DFT results

We ran transition-state theory on r2SCAN+rVV10 on one adsorbed Ir atom at an A-type step (square microfacet) of Ir(111) with an alternating Ir–Al step edge (remark: this method missed its lab check on barriers; the adatom is metastable, as it's lower once it enters or rearranges the surface; the added element's arrangement is assumed) and found that its rate constant k(25 °C) per path for descent of the step by hopping is 3.1e-06 s⁻¹, its rate constant k(100 °C) per path for descent of the step by hopping is 0.013 s⁻¹, its rate constant k(250 °C) per path for descent of the step by hopping is 180 s⁻¹ and its rate constant k(400 °C) per path for descent of the step by hopping is 34000 s⁻¹.
We ran transition-state theory on PBEsol with r2SCAN+rVV10's prefactor on one adsorbed Cu atom at an A-type step (square microfacet) of Cu(111) with an alternating Cu–Bi step edge (remark: the same calculation in r2SCAN+rVV10 missed its lab check on barriers; the adatom is metastable, as it's lower once it enters or rearranges the surface; the added element's arrangement is assumed) and found that its rate constant k(25 °C) per path for descent of the step by hopping is 0.010 s⁻¹, its rate constant k(100 °C) per path for descent of the step by hopping is 8.4 s⁻¹, its rate constant k(250 °C) per path for descent of the step by hopping is 18000 s⁻¹ and its rate constant k(400 °C) per path for descent of the step by hopping is 1.3e+06 s⁻¹.